First-principles data

r2SCAN gives Ga substituting for Zn (next to 1 Se and 3 Te) in HgZn3SeTe3 (Amm2) (1 in 12) a calculated widest DOS gap near the Fermi level EF of 0.264 eV and a calculated E_LUMO − E_HOMO of 0.000 eV.

HSE06 predicts that HgZn2S2Te (P3m1) has a calculated widest DOS gap near the Fermi level EF of 0.743 eV and a calculated E_LUMO − E_HOMO of 0.743 eV.

r2SCAN-L gives the Co_Ga defect in NaCl-type GaN (6.25% Co substitution) a calculated widest DOS gap near the Fermi level EF of 0.624 eV and a calculated E_LUMO − E_HOMO of 0.624 eV. In the lab, undoped GaN (P63mc) shows a band gap of 3.4 eV (bulk).

PBEsol predicts that the Si_Al defect (next to 4 P) in Al4P3As (P-4m2) (sublattice concentration 1/16) has a calculated widest DOS gap near the Fermi level EF of 1.187 eV and a calculated E_LUMO − E_HOMO of 0.000 eV.